DFT results

Within HSE, Zr₆CB₅ (P4/mmm) (remark: doubtful: it includes the strain energy of another functional's geometry) is found to have an energy of formation of -0.50 eV/atom.
K2PtCl6-type Rb₂WCl₆ was studied in GGA-PBEsol, where its lowest optical phonon at the zone centre (negative if imaginary) equals 54.33 cm⁻¹.
CaMoAsO₆ (P312) was studied in LAK, where its computed band gap equals 0.55 eV.
Within LAK, MgScNi₄ (F4̄3m) is found to have a volume of 13.6 Å³/atom.
Within HSE, CaPtN (P42/mmc) is found to have a bulk modulus of 114 GPa.
Within r²SCAN, Li₃Ga (Fm3̄m) is found to have a density of states within about 0.2 eV of the Fermi level of 0.375 states/eV per atom and a mean Fermi velocity of 8.585 10⁵ m/s.
Within optB86b-vdW, Cd₂MgSSe₂ (P3m1) is found to have a computed band gap of 0.95 eV.
Within r²SCAN, PtAu₃ (P6̄m2) is found to have a volume of 16.9 Å³/atom.
In2Al2P3Bi (Amm2) was studied in r²SCAN, where its mean electron mass equals 0.11 m_e.
Within GFN1-xTB (tight binding), Al₃BP₃As (Pmm2) (biaxially strained by +0.5% in the (001) plane) is found to have an energy relative to the unstrained cell of 0.348 meV/atom and a mean in-plane stress, positive in tension of 0.581 GPa.
Ta₅NbN₆ (I4/mmm) was studied in HSE (remark: doubtful: the cell and its end members may not have kept one structure), where its energy of mixing from NbN and TaN in the Pm-3m structure equals -9.437 meV/atom.
Within GW (G0W0@r2SCAN), YAgTiS₄ (Imma) is found to have a computed band gap of 0.90 eV.
Lu3As2S (P-3m1) (on the lattice of Sc3As2S) was studied in GGA-PBEsol, where its resistivity from phonons at 300 K (in the basal plane) equals 13.74 μΩ cm, its resistivity from phonons at 300 K (along c) equals 16.88 μΩ cm, its electron-phonon coupling constant λ equals 0.238 and its electrons' mean free path at 300 K equals 13.56 nm.
Er₂AsO₂ (I4/mmm) was studied in SevenNet-l3i5 (machine-learned potential), where its volume equals 17.7 Å³/atom.
Within HSE, NiZrO₃ (R3̄) (biaxially strained by +1.5% in the (101̄0) plane) is found to have a net moment of 0.40 μB/atom.
Ti₆In₂O (P3̄m1) was studied in r²SCAN, where its density of states within about 0.2 eV of the Fermi level equals 0.923 states/eV per atom.
γ′-NbCo₃ was studied in r²SCAN (remark: without LO-TO splitting), where its top optical phonon equals 273 cm-1.
PO₂ (Im3̄) was studied in r2SCAN+D3(BJ) (remark: doubtful), where its volume equals 14.6 Å³/atom.
WNi3Ga2 (P4/mmm) was studied in r²SCAN, where its volume equals 12.3 Å³/atom.
La₃HF₂Cl₆ (Cm) was studied in r2SCAN+D3(BJ), where its highest zone-centre vibration of the computed cell equals 1079 cm⁻¹ and its energy of mixing from LaHCl2 and LaFCl2 in the R3m structure equals 0.085 meV/atom.
Within HSE, AgIn₂Sb (Cm) is found to have a density of states within about 0.2 eV of the Fermi level of 0.377 states/eV per atom.
Within GGA-PBEsol, Zr₂VAlN₂ (Imm2) (constrained to the Ti₂VAlN₂ lattice) (remark: doubtful: the average over energy may be far from the value at the Fermi level itself, and can even change the other way) is found to have a density of states within about 0.2 eV of the Fermi level of 0.585 states/eV per atom.
sinoite (disilicon dinitride oxide) was studied in B3PW91, where its computed band gap equals 7.01 eV.
Within HSE, Rh₂AgZn₃ (P4/mmm) is found to have an elastic constant C33 of 199.0 GPa, an elastic constant C44 of 71.24 GPa, a Poisson's ratio (Hill average) of 0.299, a longitudinal speed of sound in a polycrystal of 4.728 km/s, a transverse speed of sound in a polycrystal of 2.531 km/s and an elastic Debye temperature of 347.3 K.
Within PET-MAD-S 1.6 (machine-learned potential), Rb2Mg2PBi (P4mm) (remark: without LO-TO splitting) is found to have a top optical phonon of 290 cm-1.
CsKLi₄AsP (Pmm2) was studied in PBEsol+D3(BJ), where its mean electron mass equals 0.29 m_e.
Within PBEsol+SOC, Cs2MgH4 (I4/mmm) is found to have a lowest optical phonon at the zone centre (negative if imaginary) of 62.58 cm⁻¹.
SrAg2S2 (I41/amd) (+2% uniaxial strain along [110], other dimensions held) was studied in WC, where its computed smallest direct gap equals 2.014 eV.
CaCuNiP2 (I-4m2) was studied in r²SCAN, where its resistivity times mean free path, ρλ (along c) equals 15.85 10⁻¹⁶ Ω m².
Within WC, Sc₂HfIn₃ (P4/mmm) is found to have a density of states within about 0.2 eV of the Fermi level of 0.953 states/eV per atom.
Within LDA, LaIrGa₃ (Fmm2) is found to have a volume of 19.1 Å³/atom.
Within r²SCAN, Rb₃CO₃F (P6₃/m) is found to have an energy of formation of -2.12 eV/atom.